Simulation summary

According to DFT (r2SCAN), the (100) face of Ba3SrGe2 [P21/m] (remark: on (100), N next to Ba and Sr, H to Ge) has an energy of NH3's fragments side by side in r2SCAN of -1.17 eV. According to DFT (r2SCAN), CuAlSi2P4 [Pc] has a volume of 18 Å³ per atom.